First-principles data

formula & case & functional & remark & result \\
\hline
P adatom layer on the Al-terminated (001) face of the θ phase, CuAl$_2$ & surface cell area 1.46 nm² & rev-vdW-DF2 & not checked against measurements; the surface itself rearranges; may be far too high, as forms that rebuild the surface were set aside & mean energy of formation per adsorbate from PH$_3$(g) and H$_2$(g) at 10.9 per nm² -0.66 eV; mean energy of formation per adsorbate from PH$_3$(g) and H$_2$(g) at 13.7 per nm² -0.44 eV \\
atomic Cl adlayer on Co/Si-terminated CoSi$_2$(110) & surface cell area 1.21 nm² & optB88-vdW//rev-vdW-DF2 & not checked against measurements & average formation energy per adsorbate with respect to Cl$_2$ gas, 10.7 adsorbates/nm² -1.67 eV; average formation energy per adsorbate with respect to Cl$_2$ gas, 13.2 adsorbates/nm² -1.24 eV \\
surface-bound CH on the mixed Al/Rh-terminated (110) plane of RhAl & surface cell area 1.01 nm² & optB88-vdW//rev-vdW-DF2 & not checked against measurements & mean energy of formation per adsorbate from CH$_4$(g) and H$_2$(g) at 1.0 per nm² 1.74 eV; mean energy of formation per adsorbate from CH$_4$(g) and H$_2$(g) at 4.0 per nm² 1.79 eV; mean energy of formation per adsorbate from CH$_4$(g) and H$_2$(g) at 5.9 per nm² 1.99 eV; mean energy of formation per adsorbate from CH$_4$(g) and H$_2$(g) at 7.9 per nm² 2.05 eV; mean energy of formation per adsorbate from CH$_4$(g) and H$_2$(g) at 9.9 per nm² 2.15 eV \\
overlayer of OH on the Si-terminated hexagonal MoSi$_2$(10-11) surface & surface cell area 1.07 nm² & rev-vdW-DF2 & not checked against measurements; the surface itself rearranges; at best metastable in rev-vdW-DF2 & mean energy of formation per adsorbate from H$_2$O(g) and H$_2$(g) at 16.9 per nm² -0.92 eV \\
SiH adsorbed on IrSi(011) with Si termination (axes b < a < c) & surface cell area 1.57 nm² & r2SCAN+rVV10//rev-vdW-DF2 & not checked against measurements; at best metastable in rev-vdW-DF2; lies above a mixture of thinner and denser layers in rev-vdW-DF2 & mean energy of formation per adsorbate from SiH$_4$(g) and H$_2$(g) at 11.4 per nm² -0.57 eV \\
an adlayer of atomic Br on Si-terminated HfSi(210) (axes b < c < a) & 1.07 nm² cell & rev-vdW-DF2 & not checked against measurements & average formation energy per adsorbate with respect to Br$_2$ gas, 7.5 adsorbates/nm² -1.89 eV; average formation energy per adsorbate with respect to Br$_2$ gas, 8.4 adsorbates/nm² -1.76 eV; average formation energy per adsorbate with respect to Br$_2$ gas, 9.4 adsorbates/nm² -1.59 eV \\
adlayer of atomic Ti on Si/Ti-terminated C54-TiSi2(131) (axes a < b < c) & surface cell area 1.11 nm² & rev-vdW-DF2 & not checked against measurements; the surface itself rearranges; lies above a mixture of thinner and denser layers in rev-vdW-DF2; the program warned about an electronic state & average formation energy per adsorbed species at 5.4 per square nanometre, referred to solid titanium 0.26 eV; average formation energy per adsorbed species at 7.2 per square nanometre, referred to solid titanium 0.22 eV \\
an adlayer of atomic H on Si-terminated NiSi2(111) & 1.15 nm² cell & RPBE//rev-vdW-DF2 & not checked against measurements; the surface itself rearranges & average formation energy per adsorbate with respect to H$_2$ gas, 15.6 adsorbates/nm² 0.05 eV; average formation energy per adsorbate with respect to H$_2$ gas, 18.2 adsorbates/nm² 0.10 eV; average formation energy per adsorbate with respect to H$_2$ gas, 23.4 adsorbates/nm² 0.20 eV \\
adsorbed layer of F atoms on Si-terminated NbSi$_2$(10-12) & surface cell area 1.53 nm² & RPBE//rev-vdW-DF2 & not checked against measurements & average formation energy per adsorbate with respect to F$_2$ gas, 0.7 adsorbates/nm² -3.65 eV; average formation energy per adsorbate with respect to F$_2$ gas, 2.0 adsorbates/nm² -3.67 eV \\
an adlayer of atomic H on Al/Ir-terminated IrAl(110) & 1.02 nm² cell & optB88-vdW//rev-vdW-DF2 & not checked against measurements & average formation energy per adsorbate with respect to H$_2$ gas, 1.0 adsorbates/nm² -0.58 eV; average formation energy per adsorbate with respect to H$_2$ gas, 3.9 adsorbates/nm² -0.63 eV; average formation energy per adsorbate with respect to H$_2$ gas, 5.9 adsorbates/nm² -0.61 eV; average formation energy per adsorbate with respect to H$_2$ gas, 7.8 adsorbates/nm² -0.59 eV; average formation energy per adsorbate with respect to H$_2$ gas, 11.7 adsorbates/nm² -0.55 eV; average formation energy per adsorbate with respect to H$_2$ gas, 13.7 adsorbates/nm² -0.52 eV \\
an adlayer of CHC on Ir(111) & 1.03 nm² cell & RPBE//rev-vdW-DF2 & - & mean energy of formation per adsorbate from CH$_4$(g) and H$_2$(g) at 1.0 per nm² 3.21 eV; mean energy of formation per adsorbate from CH$_4$(g) and H$_2$(g) at 1.9 per nm² 3.30 eV; mean energy of formation per adsorbate from CH$_4$(g) and H$_2$(g) at 2.9 per nm² 3.36 eV; mean energy of formation per adsorbate from CH$_4$(g) and H$_2$(g) at 3.9 per nm² 3.41 eV \\
CH$_3$O adsorbed on Cu(111) & surface cell area 0.9 nm² & RPBE//rev-vdW-DF2 & a forced packing, past saturation & average formation energy per adsorbate at a coverage of 12.2 nm⁻², relative to gas-phase CH$_4$, H$_2$O and H$_2$ 2.94 eV \\
an adlayer of Cp on Co(0001) & 1.33 nm² cell & RPBE//rev-vdW-DF2 & not checked against measurements; at best metastable in rev-vdW-DF2 & mean energy of formation per adsorbate from CH$_4$(g) and H$_2$(g) at 3.8 per nm² 7.18 eV \\
BH adsorbed on Ru(10-15) & surface cell area 1.35 nm² & r2SCAN+rVV10//rev-vdW-DF2 & the surface itself rearranges & mean energy of formation per adsorbate from BH$_3$(g) and H$_2$(g) at 20.7 per nm² -1.82 eV; mean energy of formation per adsorbate from BH$_3$(g) and H$_2$(g) at 21.4 per nm² -1.78 eV; mean energy of formation per adsorbate from BH$_3$(g) and H$_2$(g) at 23.6 per nm² -1.62 eV \\
W(110) surface with a cyclopentadienyl adlayer & surface cell area 1.14 nm² & optB88-vdW//rev-vdW-DF2 & not checked against measurements; lies above a mixture of thinner and denser layers in rev-vdW-DF2 & mean energy of formation per adsorbate from CH$_4$(g) and H$_2$(g) at 2.6 per nm² 3.75 eV \\
Si-terminated TaSi$_2$(10-12) with an adlayer of NH & surface cell area 1.53 nm² & optB88-vdW//rev-vdW-DF2 & not checked against measurements; the surface itself rearranges & mean energy of formation per adsorbate from NH$_3$(g) and H$_2$(g) at 2.0 per nm² -1.13 eV; mean energy of formation per adsorbate from NH$_3$(g) and H$_2$(g) at 3.9 per nm² -0.99 eV; mean energy of formation per adsorbate from NH$_3$(g) and H$_2$(g) at 5.9 per nm² -0.90 eV; mean energy of formation per adsorbate from NH$_3$(g) and H$_2$(g) at 9.8 per nm² -0.74 eV; mean energy of formation per adsorbate from NH$_3$(g) and H$_2$(g) at 11.8 per nm² -0.71 eV; mean energy of formation per adsorbate from NH$_3$(g) and H$_2$(g) at 13.8 per nm² -0.62 eV \\
atomic F adlayer on Al/Ni-terminated NiAl(110) & surface cell area 0.94 nm² & r2SCAN+rVV10//rev-vdW-DF2 & not checked against measurements; the surface itself rearranges; lies above a mixture of thinner and denser layers in rev-vdW-DF2; may be far too high, as forms that rebuild the surface were set aside & average formation energy per adsorbate with respect to F$_2$ gas, 14.9 adsorbates/nm² -3.98 eV \\
overlayer of CH$_3$O species on the ScSi(010) slab terminated by both Sc and Si atoms (bulk axes c < a < b) & surface cell area 1.16 nm² & optB88-vdW//rev-vdW-DF2 & not checked against measurements; the surface itself rearranges; the program warned about an electronic state & average formation energy per adsorbate at a coverage of 7.7 nm⁻², relative to gas-phase CH$_4$, H$_2$O and H$_2$ -0.74 eV; average formation energy per adsorbate at a coverage of 8.6 nm⁻², relative to gas-phase CH$_4$, H$_2$O and H$_2$ -0.65 eV \\
MeCp* layer on Rh(211) & surface cell area 1.78 nm² & RPBE//rev-vdW-DF2 & not checked against measurements; a forced packing, past saturation & mean energy of formation per adsorbate from CH$_4$(g) and H$_2$(g) at 3.9 per nm² 7.64 eV; mean energy of formation per adsorbate from CH$_4$(g) and H$_2$(g) at 4.5 per nm² 7.94 eV \\
Al-terminated Al$_3$Ta(110) with an adlayer of CH$_3$CH(CH$_2$)CH$_3$ & surface cell area 1.4 nm² & optB88-vdW//rev-vdW-DF2 & not checked against measurements & mean energy of formation per adsorbate from CH$_4$(g) and H$_2$(g) at 0.7 per nm² 2.02 eV; mean energy of formation per adsorbate from CH$_4$(g) and H$_2$(g) at 1.4 per nm² 1.95 eV; mean energy of formation per adsorbate from CH$_4$(g) and H$_2$(g) at 2.2 per nm² 1.98 eV; mean energy of formation per adsorbate from CH$_4$(g) and H$_2$(g) at 2.9 per nm² 1.96 eV; mean energy of formation per adsorbate from CH$_4$(g) and H$_2$(g) at 3.6 per nm² 1.97 eV; mean energy of formation per adsorbate from CH$_4$(g) and H$_2$(g) at 4.3 per nm² 2.02 eV \\
an adlayer of atomic F on Hf/N-terminated HfN(100) & 1.03 nm² cell & optB88-vdW//rev-vdW-DF2 & not checked against measurements; the program warned about an electronic state & average formation energy per adsorbate with respect to F$_2$ gas, 1.0 adsorbates/nm² -5.27 eV; average formation energy per adsorbate with respect to F$_2$ gas, 3.9 adsorbates/nm² -5.23 eV; average formation energy per adsorbate with respect to F$_2$ gas, 5.8 adsorbates/nm² -5.14 eV; average formation energy per adsorbate with respect to F$_2$ gas, 7.8 adsorbates/nm² -5.06 eV; average formation energy per adsorbate with respect to F$_2$ gas, 9.7 adsorbates/nm² -5.00 eV; average formation energy per adsorbate with respect to F$_2$ gas, 11.7 adsorbates/nm² -4.83 eV \\
overlayer of CH$_3$O species on the NiSi(010) slab terminated by both Ni and Si atoms (bulk axes b < a < c) & surface cell area 1.16 nm² & r2SCAN+rVV10//rev-vdW-DF2 & not checked against measurements; the surface itself rearranges & average formation energy per adsorbate at a coverage of 8.7 nm⁻², relative to gas-phase CH$_4$, H$_2$O and H$_2$ 0.07 eV; average formation energy per adsorbate at a coverage of 9.5 nm⁻², relative to gas-phase CH$_4$, H$_2$O and H$_2$ 0.24 eV \\
an adlayer of NH2 on Ru/Si-terminated CsCl-type RuSi(110) & 0.97 nm² cell & rev-vdW-DF2 & not checked against measurements; the surface itself rearranges & mean energy of formation per adsorbate from NH$_3$(g) and H$_2$(g) at 16.5 per nm² 0.52 eV \\
CHC* on Si-terminated tetragonal WSi$_2$(112) & surface cell area 1.24 nm² & optB88-vdW//rev-vdW-DF2 & not checked against measurements; the surface itself rearranges & mean energy of formation per adsorbate from CH$_4$(g) and H$_2$(g) at 11.3 per nm² 3.36 eV; mean energy of formation per adsorbate from CH$_4$(g) and H$_2$(g) at 12.9 per nm² 3.50 eV \\